Simulation summary

Calculations on a regular Si-Si bond with 2 added H atoms near the SiO2/Si0.75Ge0.25(001) interface, Si0.75Ge0.25 strained to Si (1.6 Å into the Si0.75Ge0.25 from interface 1) with DFT-HSE06 (remark: one site in one model; the defect moves or rebonds away from this site; its depth differs with its charge) yield a net spin moment, q = +1 of 1 μ_B and a highest Hirshfeld atomic spin density, on Ge, q = +1 of 0.50 μ_B. Calculations on N on C's site with added H near the interface of nitrided SiO2 on the polar faces of 4H-SiC (3.8 Å into the 4H-SiC from interface 1, the Si face, (0001), of 4H-SiC against nitrided SiO2) with DFT-HSE06 (remark: one site in one model; its depth differs with its charge) yield a net spin moment, q = +1 of 1 μ_B and a highest Hirshfeld atomic spin density, on Si, q = +1 of 0.39 μ_B.